First-principles data

## the reaction CH3CH(CH3)OH* → CH3C(CH3)OH* + H* on Ru(0001) precovered with 1.9 chd per nm², 1.59 nm² cell, chd: 1,3-cyclohexadiene
rev-vdW-DF2 results
TS C···H distance (bond cleavage): 1.48 angstrom
rigid-slab imaginary frequency at the first-order saddle point, given as a positive number: 847 cm⁻¹
net charge on the adsorbate at the saddle point (Bader partitioning): -0.15 e
zero-point energy correction to the forward activation energy: -0.18 eV

## elementary step Ir(CH₂CHCHCH₂)* + O* → Ir(CH₂CHCHCH)* + OH* on Ir(100)
rev-vdW-DF2 results
TS C···H distance (bond cleavage): 1.43 angstrom
r(H···O) of the newly forming bond in the transition structure: 1.16 angstrom
rigid-slab imaginary frequency at the first-order saddle point, given as a positive number: 1098 cm⁻¹
net charge on the adsorbate at the saddle point (Bader partitioning): -0.63 e
zero-point energy correction to the forward activation energy: -0.19 eV

## reaction Rh(cod)(Cp)* → Rh(cyclo[CH2CH2CHCHCH2CHCHCH])(Cp)* + H* on Rh(111) precovered with 7.6 CO per nm², 1.57 nm² cell, cod: 1,5-cyclooctadiene
rev-vdW-DF2 results
remark: the barrier may be too high, as the path starts above the reactants' lowest state
TS C···H distance (bond cleavage): 1.60 angstrom
rigid-slab imaginary frequency at the first-order saddle point, given as a positive number: 381 cm⁻¹
net charge on the adsorbate at the saddle point (Bader partitioning): 0.85 e
zero-point energy correction to the forward activation energy: -0.10 eV

## elementary step Mo(C₆H₆)₂(ads) → Mo(cyclo[CCHCHCHCHCH])(C₆H₆)(ads) + H(ads) on Mo(321) precovered with 6.6 CO nm⁻², supercell area of 1.67 nm²
rev-vdW-DF2 results
TS C···H distance (bond cleavage): 1.45 angstrom
rigid-slab imaginary frequency at the first-order saddle point, given as a positive number: 998 cm⁻¹
net charge on the adsorbate at the saddle point (Bader partitioning): -1.27 e
zero-point energy correction to the forward activation energy: -0.14 eV